Calculated properties

## aqueous species Ir(C<sub>3</sub>H<sub>4</sub>N<sub>2</sub>)(H<sub>2</sub>O)<sub>5</sub>³⁺, octahedral, singlet, ligand bound by 1 ring N, protonated at ring N; ligand, in any protonation state: imidazole
ωB97M-V/SMD//B3LYP-D4 with no outer waters results
IAO partial charge of Ir: 1.36 e
intrinsic atomic orbital charge on the imidazole ligand: 0.37 e
mean IAO charge of the aqua ligands: 0.25 e
IAO charge on the most positive H: 0.457 e